{"compound": "Sc5Se7", "space_group": "#12", "method": "r2SCAN meta-GGA", "cell volume per atom [Å^3/atom]": 22}
{"compound": "BaAgTeF", "space_group": "P4/nmm", "method": "r²SCAN+rVV10", "cell volume per atom [Å^3/atom]": 24}
{"compound": "Er5Ru19P12", "space_group": "P-62m", "method": "r2SCAN meta-GGA", "cell volume per atom [Å^3/atom]": 15}
{"compound": "Ba3Sr2Pd3", "space_group": "Cm", "method": "r2SCAN meta-GGA", "cell volume per atom [Å^3/atom]": 42}